Relaxed structures from a DFT study of these cases:
- Sn on Ga's site with added H near the interface of amorphous HfO2 on amorphous InGaZnO4
- Sn on Ga's site near the interface of amorphous HfO2 on amorphous InGaZnO4

They can include metastable forms and reference structures, such as a clean host or a free molecule. Learned potentials proposed many of the starting structures, and made any amorphous part.

A periodic cell (Ga19HHf40In20O160SnZn20, charge +2), relaxed in r2SCAN:
261
Lattice="11 0 0 0 11 0 0 0 26.3517" pbc="T T T"
O 7.87 1.024 0.033
O 6.051 8.39 0.075
In 1.714 9.322 0.217
O 4.367 5.705 0.431
O 5.173 0.083 0.459
Ga 0.864 4.344 0.718
O 3.427 8.271 0.664
In 9.508 2.17 0.877
O 10.372 5.604 0.881
Zn 5.223 2.021 0.985
O 0.207 7.973 1.109
O 7.618 9.766 1.519
Zn 6.984 7.512 1.573
O 7.18 5.437 1.673
In 4.834 9.566 1.815
In 9.694 9.578 1.844
O 0.746 10.3 1.84
In 1.886 1.045 1.909
Zn 7.254 0.587 2.044
O 0.767 2.851 1.988
O 1.836 5.372 1.989
O 3.664 2.155 2.197
Ga 8.989 5.517 2.231
In 3.628 6.605 2.196
O 6.632 2.425 2.322
O 8.79 7.465 2.289
Ga 0.646 6.781 2.464
O 9.25 0.857 2.619
O 9.228 3.668 2.635
Zn 6.171 4.21 2.841
O 5.359 7.746 2.763
O 3.206 10.442 2.837
Zn 2.94 3.778 2.882
O 1.984 7.825 3.137
O 5.851 10.861 3.392
O 4.511 4.888 3.451
O 10.458 5.942 3.639
Ga 1.618 9.614 3.57
Zn 4.236 0.939 3.705
Zn 8.133 2.449 3.804
In 0.108 3.862 3.78
O 10.336 9.304 3.917
O 1.24 0.609 4.086
O 7.683 5.985 4.502
In 9.126 7.617 4.495
In 10.199 0.398 4.559
O 2.001 3.991 4.588
In 5.801 7.162 4.714
Ga 6.846 10.375 4.829
O 6.787 3.247 5.022
O 3.689 6.816 4.968
O 7.288 8.644 4.996
O 8.177 0.679 5.201
O 10.223 2.625 5.175
O 3.749 1.727 5.391
In 3.67 4.788 5.529
O 2.058 9.416 5.455
Ga 7.286 4.797 5.849
Zn 5.438 2.17 6.05
In 2.029 0.633 6.074
Ga 3.015 8.001 6.147
O 6 0.094 6.329
O 5.66 5.58 6.294
O 9.938 7.543 6.457
O 10.964 10.773 6.469
O 4.764 8.478 6.738
Zn 0.414 8.825 6.688
Ga 10.662 3.048 6.909
Ga 7.755 1.011 7.039
O 0.108 4.765 7.358
O 8.36 4.897 7.354
O 1.853 7.429 7.448
Ga 9.795 6.084 7.514
Ga 4.893 10.158 7.452
O 1.019 1.927 7.621
O 3.314 4.436 7.563
O 9.204 2.188 7.738
O 6.473 2.26 7.696
Zn 5.612 6.954 7.67
O 3.171 10.763 7.708
Zn 1.773 5.571 8.024
O 8.462 10.636 8.054
In 10.414 0.415 8.404
O 7.229 7.24 8.664
O 0.642 9.575 8.785
In 7.822 3.488 8.89
Zn 2.095 2.267 9.142
O 5.75 10.409 9.059
Ga 4.24 4.517 9.225
O 4.542 6.438 9.193
In 7.625 9.162 9.16
Ga 2.411 10.023 9.24
O 10.292 6.629 9.27
Zn 5.519 1.404 9.409
O 3.981 2.663 9.586
Ga 10.919 8.296 9.893
O 6.114 4.504 9.989
O 2.427 5.351 10.06
O 3.648 8.919 10.052
O 2.223 0.466 10.311
O 7.15 2.017 10.27
O 10.078 0.953 10.368
Ga 3.188 7.092 10.389
In 6.342 6.606 10.544
O 9.343 9.008 10.508
O 9.064 3.959 10.559
Ga 9.677 5.679 10.747
O 1.401 2.733 10.95
O 1.404 7.865 10.951
O 6.587 8.772 11.021
Ga 5.054 9.847 10.954
In 8.285 0.684 11.297
O 5.118 0.628 11.375
Zn 0.657 0.765 11.475
In 3.453 1.838 11.604
Ga 1.739 4.4 11.62
O 8.217 6.412 11.584
Zn 6.738 3.386 11.679
O 4.477 6.803 11.819
O 0.052 5.236 11.897
O 3.521 3.947 12.166
In 9.834 3.258 12.444
In 8.576 8.435 12.404
O 0.302 10.073 12.503
H 4.3 8.361 12.665
O 4.435 9.328 12.823
O 7.92 2.175 12.867
Ga 4.459 5.313 12.887
Sn 1.133 8.367 12.912
O 8.148 10.502 12.95
O 6.184 4.576 13.113
O 10.795 1.598 13.168
O 2.732 1.001 13.383
O 10.416 7.478 13.369
O 2.108 6.683 13.475
O 1.199 3.907 13.595
Zn 7.759 5.835 13.717
O 7.303 7.678 13.783
Zn 10.189 10.797 13.862
O 9.403 4.625 13.973
Hf 0.262 5.668 14.165
Zn 6.011 8.943 14.156
Zn 3.38 10.361 14.252
Hf 1.426 2.102 14.467
Hf 7.416 1.006 14.58
O 4.299 5.545 14.734
O 1.977 8.909 14.729
O 5.645 2.199 15.081
O 8.974 10.938 15.339
Hf 5.689 4.214 15.369
Hf 3.094 7.149 15.364
O 6.211 10.534 15.386
O 0.673 0.323 15.522
O 4.736 8.286 15.497
O 7.345 5.194 15.642
O 8.401 2.385 15.713
O 1.66 5.675 15.837
O 2.827 2.701 15.859
O 0.073 2.819 15.908
O 10.207 6.004 15.906
O 3.405 10.82 16.119
Hf 9.169 4.279 16.192
Hf 9.978 1.185 16.562
Hf 4.388 1.431 16.58
Hf 1.235 9.739 16.751
O 7.504 7.836 16.916
O 10.777 8.255 17.092
Hf 5.974 9.124 17.051
O 2.373 7.867 17.158
O 5.344 4.216 17.287
Hf 1.696 3.368 17.506
Hf 0.58 6.416 17.459
O 10.831 4.333 17.677
O 10.368 10.586 17.77
O 5.804 1.443 17.996
O 8.268 4.59 17.952
O 5.117 7.467 18
Hf 6.759 6.102 18.136
Hf 8.988 8.677 18.122
O 9.253 1.915 18.305
O 3.41 2.317 18.289
O 7.549 10.108 18.267
O 2.136 10.277 18.368
O 0.944 1.943 18.632
O 2.067 5.155 18.559
O 4.934 9.973 18.63
Hf 3.498 8.495 19.051
Hf 5.204 3.236 19.177
O 8.095 7.161 19.244
Hf 9.765 3.702 19.304
O 10.547 6.19 19.307
Hf 6.253 0.247 19.731
Hf 9.796 0.381 19.653
Hf 2.537 0.827 19.72
O 5.8 5.27 19.67
O 1.623 7.772 19.7
O 9.964 9.097 19.894
O 6.817 2.492 20.168
O 4.531 1.282 20.371
Hf 1.333 5.772 20.385
O 8.595 4.725 20.524
O 0.566 0.184 20.646
O 2.952 9.925 20.629
O 8.112 0.045 20.702
O 0.355 4.043 20.7
O 4.227 7.598 20.686
O 9.698 2.142 20.775
O 4.14 3.834 20.794
Hf 9.225 6.61 20.946
Hf 0.772 9.116 21.069
O 2.248 2.039 21.369
O 5.971 9.954 21.462
Hf 4.634 5.721 21.595
O 0.117 7.033 21.75
Hf 7.479 3.548 21.763
O 7.915 7.822 21.848
Hf 0.367 2.261 21.901
O 2.505 5.92 21.986
Hf 4.096 2.34 22.333
O 6.482 5.226 22.266
Hf 4.16 9.226 22.278
Hf 7.893 9.775 22.343
O 10.085 9.575 22.521
O 2.067 8.672 22.608
O 3.991 0.228 22.837
O 6.126 2.413 22.875
O 8.92 5.614 22.853
O 5.075 7.395 23.103
O 4.13 4.295 23.209
O 8.675 2.907 23.262
O 0.602 0.827 23.448
O 0.386 3.418 23.531
Hf 1.506 6.953 23.469
Hf 7.223 6.735 23.566
O 8.501 0.127 23.944
O 7.266 8.772 24.077
O 3.246 2.128 24.297
Hf 9.666 4.417 24.367
Hf 10.374 10.427 24.356
O 3.937 9.268 24.51
O 6.102 0.296 24.554
Hf 7.285 1.982 24.583
O 0.06 6.021 24.597
O 2.928 6.33 24.702
Hf 4.106 0.244 24.869
O 5.874 5.827 24.876
O 0.588 8.625 24.87
Hf 1.187 2.059 25.015
Hf 3.988 4.339 25.18
O 8.466 6.337 25.255
Hf 4.558 7.41 25.319
O 8.231 3.58 25.641
O 5.559 3.051 25.714
Hf 7.25 10.01 25.769
O 10.767 0.798 25.904
O 10.733 3.339 25.929
Hf 10.132 7.279 25.868
O 9.281 9.256 25.881
O 2.247 3.687 26.012
O 2.363 0.396 26.109
Zn 6.849 4.833 26.23

A periodic cell (Ga19HHf40In20O160SnZn20, charge +2), relaxed in r2SCAN:
261
Lattice="11 0 0 0 11 0 0 0 26.3517" pbc="T T T"
O 7.936 1.069 0.069
O 6.083 8.409 0.106
In 1.746 9.307 0.272
O 4.44 5.725 0.438
O 5.219 0.111 0.516
Ga 0.837 4.34 0.734
O 3.475 8.271 0.686
O 10.339 5.573 0.845
Zn 5.262 2.06 1.036
In 9.594 2.117 0.963
O 0.222 7.941 1.134
O 7.65 9.784 1.523
O 7.201 5.424 1.65
Zn 6.996 7.492 1.582
In 1.904 1.037 1.942
In 9.711 9.544 1.879
In 4.877 9.57 1.854
O 0.765 10.28 1.876
O 0.739 2.83 1.998
O 1.848 5.372 1.978
Zn 7.283 0.591 2.082
O 3.669 2.163 2.213
Ga 9.004 5.492 2.227
In 3.662 6.6 2.208
O 8.796 7.445 2.297
O 6.629 2.403 2.421
Ga 0.684 6.78 2.504
O 9.27 0.819 2.675
O 9.224 3.647 2.671
O 5.39 7.735 2.78
Zn 2.952 3.789 2.884
Zn 6.224 4.221 2.863
O 3.234 10.448 2.858
O 2.03 7.825 3.141
O 5.877 10.839 3.432
O 4.542 4.876 3.45
O 10.476 5.92 3.628
Ga 1.652 9.61 3.593
Zn 4.285 0.958 3.718
In 0.11 3.84 3.817
Zn 8.141 2.441 3.899
O 10.35 9.259 3.938
O 1.241 0.598 4.103
O 7.694 5.935 4.514
In 9.128 7.58 4.505
In 10.192 0.354 4.59
O 2.013 4.01 4.58
In 5.824 7.146 4.736
Ga 6.841 10.35 4.892
O 3.719 6.797 4.962
O 7.304 8.619 5.011
O 6.785 3.231 5.105
O 10.207 2.59 5.191
O 8.174 0.643 5.272
O 3.765 1.749 5.391
In 3.715 4.764 5.522
O 2.075 9.394 5.464
Ga 7.292 4.786 5.906
In 2.049 0.627 6.069
Zn 5.427 2.152 6.136
Ga 3.043 7.978 6.147
O 5.69 5.618 6.34
O 5.983 0.062 6.391
O 9.959 7.466 6.443
O 10.96 10.712 6.462
Zn 0.422 8.758 6.664
O 4.771 8.48 6.76
Ga 10.66 2.973 6.938
Ga 7.71 0.945 7.12
O 0.126 4.697 7.326
O 8.344 4.884 7.428
O 1.859 7.348 7.394
O 3.366 4.339 7.535
Ga 9.823 6.015 7.505
Ga 4.878 10.136 7.541
O 1.035 1.872 7.618
Zn 5.674 7.011 7.711
O 3.151 10.772 7.697
O 9.196 2.131 7.771
O 6.458 2.223 7.776
Zn 1.811 5.491 7.955
O 8.395 10.559 8.141
In 10.377 0.312 8.371
O 0.593 9.469 8.742
O 7.195 7.372 8.815
In 7.833 3.417 8.955
Zn 2.159 2.164 9.133
Ga 4.282 4.469 9.197
O 4.583 6.366 9.179
Ga 2.331 9.989 9.185
O 5.68 10.445 9.169
O 10.283 6.528 9.265
In 7.535 9.262 9.48
Zn 5.5 1.389 9.562
O 3.991 2.665 9.691
O 3.643 8.855 9.793
Ga 10.926 8.169 9.872
O 6.143 4.447 10.018
O 2.449 5.341 9.968
O 2.257 0.422 10.294
O 10.153 0.779 10.327
Ga 3.224 7.081 10.325
O 7.162 1.954 10.36
O 9.064 3.902 10.63
In 6.327 6.54 10.578
O 9.413 8.902 10.642
Ga 9.636 5.634 10.758
O 1.401 2.745 10.901
O 1.46 7.822 10.876
Ga 4.699 9.878 11.018
O 6.266 8.8 11.255
In 8.443 0.771 11.415
Zn 0.719 0.88 11.466
Ga 1.698 4.457 11.456
O 5.003 0.622 11.552
O 8.2 6.411 11.595
Zn 6.66 3.399 11.746
In 3.392 1.903 11.767
O 4.543 6.74 11.822
H 10.732 9.733 11.785
O 0.055 5.233 11.889
O 3.313 3.989 12.309
O 0.398 10.033 12.438
O 3.528 9.319 12.549
In 9.828 3.348 12.596
In 8.709 8.287 12.61
O 7.828 2.189 12.92
Sn 1.61 8.385 12.851
O 8.385 10.36 12.891
O 10.597 1.503 13.003
Ga 4.12 5.421 13.077
O 6.015 4.577 13.193
Zn 5.437 8.217 13.157
O 2.272 6.485 13.288
O 10.675 7.585 13.287
O 2.433 1.041 13.41
O 0.815 3.827 13.802
Zn 7.542 5.82 13.768
O 7.17 7.669 13.816
O 9.218 4.788 13.946
Zn 9.995 10.825 13.927
Hf 0.344 5.792 14.126
Zn 3.361 10.354 14.244
Hf 7.018 1.234 14.585
Hf 1.104 1.998 14.581
O 5.16 2.214 14.739
O 1.938 8.771 14.84
O 4.377 5.629 14.913
O 4.699 8.596 14.931
O 8.463 0.103 15.388
O 0.284 0.16 15.427
Hf 5.708 4.097 15.368
O 10.258 2.519 15.612
O 7.534 2.825 15.65
O 1.702 5.922 15.733
Hf 3.305 7.255 15.679
O 5.781 10.974 15.714
O 10.202 6.009 15.833
O 7.206 5.386 15.9
O 2.378 2.518 16.012
Hf 9.192 4.22 16.029
O 3.086 10.856 16.098
Hf 4.358 1.399 16.54
Hf 9.634 0.951 16.702
Hf 5.795 9.145 16.67
Hf 1.273 9.816 16.774
O 4.715 3.572 16.992
O 7.454 8.149 17.026
O 10.673 8.291 17.11
O 4.613 7.574 17.29
O 2.183 7.955 17.296
O 0.116 4.217 17.377
Hf 0.547 6.426 17.358
Hf 2.008 3.453 17.758
O 8.676 4.719 17.883
Hf 7.243 6.101 17.887
O 10.641 10.699 17.886
O 5.797 1.364 18.029
Hf 9.083 8.854 18.215
O 9.337 2.059 18.328
O 3.403 2.061 18.419
O 2.261 10.323 18.427
O 8.127 10.642 18.406
O 2.194 5.331 18.523
O 5.235 9.751 18.566
O 6.002 5.035 18.864
O 0.983 2.315 19.02
Hf 3.453 8.504 18.985
Hf 5.287 3.15 19.078
Hf 10.16 3.78 19.236
O 8.328 7.216 19.203
O 10.714 6.061 19.269
Hf 9.739 0.5 19.745
Hf 6.326 0.239 19.751
Hf 2.601 0.797 19.847
O 1.54 7.977 19.773
O 9.956 9.229 20.001
O 6.894 2.472 20.143
O 3.927 7.003 20.255
O 8.736 4.687 20.391
Hf 1.569 5.997 20.37
O 4.64 1.23 20.465
O 3.204 9.886 20.643
O 0.618 0.235 20.699
O 4.343 3.875 20.745
O 9.776 2.28 20.806
O 0.538 4.226 20.828
O 8.118 0.165 20.919
Hf 9.346 6.527 20.921
Hf 0.708 9.202 21.18
O 2.385 2.061 21.492
O 6.024 9.85 21.451
Hf 7.67 3.53 21.683
Hf 4.553 5.7 21.747
O 0.156 7.084 21.765
O 8.058 7.784 21.848
Hf 0.486 2.406 21.895
O 6.531 5.25 22.051
O 2.475 5.876 22.153
Hf 4.234 2.362 22.355
Hf 4.211 9.362 22.374
Hf 7.948 9.732 22.383
O 2.121 8.727 22.637
O 10.12 9.56 22.609
O 8.927 5.489 22.787
O 4.098 0.287 22.917
O 6.258 2.484 22.888
O 5.032 7.424 22.957
O 4.161 4.279 23.247
O 8.818 2.842 23.253
O 0.617 0.865 23.476
Hf 7.263 6.695 23.477
Hf 1.522 7.006 23.523
O 0.485 3.455 23.588
O 8.529 0.087 24.015
O 7.212 8.744 24.067
O 3.313 2.15 24.364
Hf 9.703 4.407 24.369
Hf 10.426 10.452 24.419
O 6.151 0.346 24.607
Hf 7.401 1.988 24.56
O 0.076 6.042 24.598
O 4.011 9.317 24.563
O 5.879 5.873 24.798
O 2.958 6.385 24.757
O 0.622 8.647 24.92
Hf 4.164 0.303 24.975
Hf 1.226 2.061 25.032
Hf 3.976 4.352 25.231
O 8.496 6.37 25.158
Hf 4.606 7.447 25.331
O 8.194 3.652 25.548
O 5.547 3.118 25.791
Hf 7.294 10.024 25.781
O 10.718 3.3 25.943
Hf 10.136 7.276 25.876
O 9.299 9.245 25.896
O 10.84 0.775 25.967
O 2.243 3.711 26.049
O 2.408 0.389 26.164
Zn 6.799 4.841 26.206

A periodic cell (Ga19HHf40In20O160SnZn20, charge +2), relaxed in r2SCAN:
261
Lattice="11 0 0 0 11 0 0 0 26.3517" pbc="T T T"
O 7.913 1.068 0.072
O 6.054 8.404 0.113
In 1.72 9.304 0.276
O 4.394 5.718 0.438
O 5.192 0.104 0.509
Ga 0.821 4.334 0.729
O 3.444 8.267 0.685
O 10.329 5.576 0.858
Zn 5.221 2.051 1.035
In 9.577 2.119 0.953
O 0.194 7.942 1.14
O 7.621 9.786 1.533
Zn 6.953 7.48 1.595
O 7.165 5.418 1.661
In 4.838 9.566 1.848
In 1.871 1.032 1.934
In 9.679 9.537 1.88
O 0.729 10.28 1.876
O 0.702 2.82 1.988
O 1.814 5.357 1.995
Zn 7.25 0.6 2.071
O 3.631 2.158 2.217
Ga 8.973 5.497 2.222
In 3.623 6.594 2.205
O 8.758 7.444 2.301
O 6.591 2.412 2.413
Ga 0.646 6.772 2.506
O 9.235 0.838 2.678
O 9.195 3.653 2.657
O 5.343 7.734 2.793
Zn 2.924 3.781 2.906
Zn 6.182 4.224 2.886
O 3.193 10.44 2.865
O 1.991 7.822 3.139
O 5.835 10.847 3.415
O 4.497 4.879 3.469
O 10.435 5.924 3.638
Ga 1.605 9.605 3.597
Zn 4.237 0.949 3.721
In 0.073 3.842 3.799
Zn 8.11 2.449 3.877
O 10.301 9.268 3.943
O 1.199 0.601 4.103
O 7.63 5.96 4.524
In 9.079 7.585 4.512
In 10.152 0.363 4.591
O 1.964 3.992 4.597
In 5.75 7.161 4.759
Ga 6.804 10.356 4.868
O 3.637 6.782 4.983
O 7.252 8.626 5.016
O 6.757 3.247 5.086
O 10.174 2.619 5.195
O 8.132 0.651 5.258
O 3.715 1.76 5.388
O 1.993 9.383 5.473
In 3.65 4.757 5.551
Ga 7.242 4.803 5.904
In 1.985 0.655 6.07
Zn 5.391 2.164 6.098
Ga 2.958 7.969 6.157
O 5.62 5.597 6.344
O 5.928 0.07 6.356
O 9.906 7.495 6.458
O 10.912 10.748 6.48
O 4.71 8.46 6.734
Zn 0.348 8.792 6.708
Ga 10.611 3.032 6.936
Ga 7.666 0.962 7.095
O 0.033 4.745 7.429
O 8.286 4.925 7.429
O 1.82 7.393 7.477
Ga 4.811 10.132 7.48
O 0.978 1.917 7.617
O 3.279 4.396 7.578
Ga 9.741 6.09 7.578
O 6.41 2.233 7.741
O 9.142 2.17 7.741
Zn 5.549 6.972 7.726
O 3.082 10.756 7.672
Zn 1.728 5.519 8.017
O 8.348 10.604 8.15
In 10.32 0.381 8.387
O 7.121 7.337 8.772
O 0.48 9.524 8.791
In 7.783 3.438 8.91
Zn 2.075 2.193 9.146
O 5.617 10.39 9.105
Ga 4.207 4.451 9.247
O 4.504 6.36 9.24
Ga 2.254 9.977 9.153
O 10.173 6.677 9.328
In 7.424 9.243 9.394
Zn 5.476 1.35 9.51
O 3.947 2.616 9.61
O 3.544 8.825 9.769
O 6.09 4.457 10.021
Ga 10.784 8.334 10.027
O 2.358 5.322 10.073
O 2.193 0.392 10.287
O 10.099 0.985 10.326
O 7.153 1.921 10.285
Ga 3.064 7.08 10.274
O 8.921 3.992 10.65
In 6.3 6.552 10.571
O 9.186 9.064 10.648
Ga 9.592 5.701 10.796
O 1.393 2.697 10.949
O 1.346 7.88 10.955
Ga 4.6 9.817 11.014
O 6.146 8.719 11.237
In 8.377 0.662 11.334
O 5.007 0.555 11.434
Zn 0.643 0.752 11.474
Ga 1.692 4.36 11.628
O 8.181 6.516 11.648
In 3.387 1.796 11.672
Zn 6.856 3.365 11.655
O 0.005 5.228 11.891
O 4.445 6.685 11.914
O 3.494 3.895 12.151
In 9.843 3.301 12.512
O 3.45 9.335 12.53
O 0.214 10.078 12.485
H 3.007 6.716 12.732
In 8.71 8.46 12.666
O 7.972 2.184 12.861
Ga 4.542 5.121 12.904
Sn 1.464 8.624 12.905
O 8.074 10.499 12.971
O 10.788 1.602 13.108
O 6.294 4.542 13.116
Zn 5.48 8.202 13.149
O 10.628 7.59 13.348
O 2.271 6.743 13.383
O 2.658 1.047 13.468
O 1.176 3.974 13.62
Zn 7.744 5.88 13.761
O 7.209 7.702 13.87
Zn 10.227 10.847 13.927
O 9.382 4.742 13.974
Hf 0.299 5.812 14.134
Zn 3.441 10.328 14.292
Hf 7.315 0.996 14.527
Hf 1.357 2.137 14.53
O 4.388 5.454 14.736
O 5.512 2.169 14.755
O 4.663 8.616 14.881
O 1.93 8.851 14.9
Hf 5.778 4.085 15.315
O 8.854 10.896 15.335
O 0.572 0.341 15.509
Hf 3.431 7.149 15.645
O 8.111 2.417 15.727
O 10.685 2.734 15.662
O 1.741 5.937 15.731
O 6.03 10.885 15.69
O 7.327 5.242 15.799
O 10.254 6.035 15.881
O 2.642 2.655 15.985
Hf 9.284 4.222 16.102
O 3.302 10.868 16.165
Hf 4.564 1.389 16.525
Hf 9.825 1.136 16.551
Hf 5.872 9.043 16.61
Hf 1.35 9.846 16.752
O 7.598 8.175 16.896
O 5.058 3.551 17.013
O 5.082 7.123 16.971
O 10.867 8.309 17.149
O 2.507 7.97 17.298
Hf 0.651 6.451 17.396
O 0.1 4.3 17.497
Hf 1.986 3.434 17.735
Hf 7.084 6.132 17.834
O 10.529 10.685 17.823
O 8.573 4.703 17.887
O 5.833 1.278 18.081
Hf 9.121 8.861 18.14
O 9.367 2.055 18.28
O 3.48 2.173 18.406
O 2.237 10.364 18.445
O 5.223 9.595 18.468
O 2.218 5.305 18.576
O 8.041 10.524 18.554
O 1.024 2.184 18.91
O 6.009 5.067 19.016
Hf 5.332 3.142 19.121
O 8.234 7.22 19.117
Hf 3.458 8.609 19.123
Hf 10.037 3.802 19.25
O 10.656 6.099 19.266
Hf 9.703 0.496 19.671
Hf 6.364 0.196 19.796
Hf 2.584 0.879 19.797
O 1.576 7.91 19.781
O 9.965 9.087 19.984
O 6.923 2.439 20.171
O 8.69 4.734 20.421
Hf 1.437 5.911 20.401
O 4.193 7.301 20.429
O 4.628 1.248 20.459
O 0.548 0.224 20.684
O 3.139 9.95 20.666
O 9.74 2.275 20.759
O 4.343 3.88 20.763
O 0.499 4.144 20.774
Hf 9.266 6.611 20.864
O 8.143 0.169 20.964
Hf 0.681 9.186 21.153
O 2.335 2.068 21.478
O 6.007 9.858 21.454
Hf 7.645 3.543 21.711
Hf 4.579 5.722 21.722
O 0.111 7.048 21.766
O 7.982 7.796 21.848
Hf 0.421 2.321 21.901
O 6.514 5.249 22.099
O 2.493 5.927 22.088
Hf 4.204 2.357 22.348
Hf 4.19 9.312 22.37
Hf 7.936 9.739 22.404
O 2.096 8.715 22.622
O 10.101 9.538 22.61
O 8.904 5.507 22.797
O 4.081 0.262 22.904
O 6.231 2.486 22.896
O 5.038 7.409 23.054
O 8.809 2.827 23.237
O 4.133 4.289 23.241
O 0.601 0.84 23.471
Hf 7.246 6.694 23.512
Hf 1.504 7.002 23.512
O 0.459 3.432 23.562
O 8.524 0.089 24.027
O 7.226 8.743 24.095
O 3.289 2.139 24.349
Hf 9.688 4.409 24.349
Hf 10.412 10.434 24.425
O 6.136 0.329 24.602
Hf 7.383 1.974 24.558
O 0.066 6.029 24.6
O 3.982 9.302 24.553
O 2.931 6.372 24.741
O 5.873 5.846 24.833
O 0.609 8.632 24.915
Hf 4.143 0.286 24.955
Hf 1.208 2.062 25.024
Hf 3.965 4.341 25.22
O 8.484 6.364 25.184
Hf 4.585 7.426 25.33
O 8.181 3.643 25.53
O 5.527 3.099 25.788
Hf 7.273 10.017 25.794
O 10.702 3.306 25.932
Hf 10.126 7.266 25.878
O 9.29 9.244 25.912
O 10.82 0.777 25.957
O 2.226 3.7 26.043
O 2.386 0.381 26.155
Zn 6.786 4.807 26.225
